Calculations on PdV4S8 in P63/mmc with DFT (r2SCAN) yield a largest sphere-integrated spin magnetic moment of 0.73 Bohr magnetons.
Calculations on NaVSi2O6 in C2/c with r2SCAN+U yield a largest sphere-integrated spin magnetic moment of 1.52 Bohr magnetons.
With DFT (r2SCAN), we obtain for Rb2CuF6 in I4/mmm a largest sphere-integrated spin magnetic moment of 0.52 Bohr magnetons.
Calculations on marcasite-type nickel diselenide in Pnnm with DFT (r2SCAN) yield a largest sphere-integrated spin magnetic moment of 1.18 Bohr magnetons and an energy of the lowest competing magnetic order relative to the lowest altermagnetic order of -22 meV per magnetic atom.
Calculations on CeNiSnH in Pnma with DFT (r2SCAN) yield a largest sphere-integrated spin magnetic moment of 0.87 Bohr magnetons.
With DFT (r2SCAN), we obtain for Mn3Ga2Al2 in C2/m a largest sphere-integrated spin magnetic moment of 3.25 Bohr magnetons.
With DFT (r2SCAN), we obtain for LaCrSi in Pnma a largest sphere-integrated spin magnetic moment of 3.51 Bohr magnetons and an energy of the lowest competing magnetic order relative to the lowest altermagnetic order of -208 meV per magnetic atom.
With DFT (r2SCAN), we obtain for NbMnNi4 in C2/m a largest sphere-integrated spin magnetic moment of 3.43 Bohr magnetons.
With DFT (r2SCAN), we obtain for Y5ZrZn6 in Cmmm a largest sphere-integrated spin magnetic moment of 0.49 Bohr magnetons.
Calculations on VRuP2 in Pmc2_1 with DFT (r2SCAN) yield a largest sphere-integrated spin magnetic moment of 0.65 Bohr magnetons and an energy of the lowest competing magnetic order relative to the lowest altermagnetic order of -9.2 meV per magnetic atom.
Calculations on Ga2AlCrSe6 in C2/c with DFT (r2SCAN) yield a largest sphere-integrated spin magnetic moment of 2.92 Bohr magnetons.
Calculations on FeNi8Ge2 in Immm with DFT (r2SCAN) yield a largest sphere-integrated spin magnetic moment of 3.19 Bohr magnetons.
With r2SCAN+U, we obtain for TlCuF3 in I4/mcm a largest sphere-integrated spin magnetic moment of 0.78 Bohr magnetons and an energy of the lowest competing magnetic order relative to the lowest altermagnetic order of -6.1 meV per magnetic atom.
Calculations on Ca2MnN3 in C2/c with DFT (r2SCAN) yield a largest sphere-integrated spin magnetic moment of 1.27 Bohr magnetons and an energy of the lowest competing magnetic order relative to the lowest altermagnetic order of -9.5 meV per magnetic atom.
With DFT (r2SCAN), we obtain for CoRh4Ir5 in P4/mmm a largest sphere-integrated spin magnetic moment of 1.95 Bohr magnetons.
Calculations on BaVF5 in C2/c with r2SCAN+U yield a largest sphere-integrated spin magnetic moment of 1.51 Bohr magnetons, an average spin splitting in the highest 1 eV of occupied states of 0.002 eV, a mean spin-splitting energy over the first 1 eV of the unoccupied bands of 0.022 eV and an energy of the lowest competing magnetic order relative to the lowest altermagnetic order of 0.0 meV per magnetic atom.
Calculations on MnZrI6 in P-31c with r2SCAN+U+rVV10 yield a largest sphere-integrated spin magnetic moment of 4.61 Bohr magnetons.
With DFT (r2SCAN), we obtain for Mo2Cr in Cmcm a largest sphere-integrated spin magnetic moment of 1.24 Bohr magnetons.
With r2SCAN+rVV10, we obtain for AuVTe4 in P2/m a largest sphere-integrated spin magnetic moment of 1.98 Bohr magnetons.
With DFT (r2SCAN), we obtain for Ag2AlCr2S6 in C2/m a largest sphere-integrated spin magnetic moment of 2.48 Bohr magnetons.
With DFT (r2SCAN), we obtain for V6RuIr5 in Cmmm a largest sphere-integrated spin magnetic moment of 0.84 Bohr magnetons and an energy of the lowest competing magnetic order relative to the lowest altermagnetic order of -8.4 meV per magnetic atom.
With r2SCAN+U, we obtain for Ca2Mn(BO3)2 in P-1 a largest sphere-integrated spin magnetic moment of 4.23 Bohr magnetons.
Calculations on Ti3Rh in Immm with DFT (r2SCAN) yield a largest sphere-integrated spin magnetic moment of 0.24 Bohr magnetons.
With r2SCAN+U, we obtain for MgV4O10 in Pm a largest sphere-integrated spin magnetic moment of 0.68 Bohr magnetons.
With r2SCAN+U, we obtain for V2O3F3 in P1 a largest sphere-integrated spin magnetic moment of 0.69 Bohr magnetons.
Calculations on LaNiO2(O2) in P-1 with r2SCAN+U yield a largest sphere-integrated spin magnetic moment of 0.92 Bohr magnetons.
With DFT (r2SCAN), we obtain for U2Co3Si in P63/mmc a largest sphere-integrated spin magnetic moment of 0.90 Bohr magnetons and an energy of the lowest competing magnetic order relative to the lowest altermagnetic order of -15 meV per magnetic atom.
With r2SCAN+U, we obtain for Na2BaMn(PO4)2 in P-3m1 a largest sphere-integrated spin magnetic moment of 4.27 Bohr magnetons.
Calculations on NaYCoWO6 in P21 with r2SCAN+U yield a largest sphere-integrated spin magnetic moment of 2.61 Bohr magnetons and an energy of the lowest competing magnetic order relative to the lowest altermagnetic order of -2.8 meV per magnetic atom.
With r2SCAN+rVV10, we obtain for ordered UOI0.5Br0.5 in P4mm a largest sphere-integrated spin magnetic moment of 2.31 Bohr magnetons.
Calculations on LiYb(CO3)2 in C2/c with DFT (r2SCAN) yield a largest sphere-integrated spin magnetic moment of 0.88 Bohr magnetons.
With DFT (r2SCAN), we obtain for Ti4Pt5Zn in P4/mmm a largest sphere-integrated spin magnetic moment of 0.62 Bohr magnetons.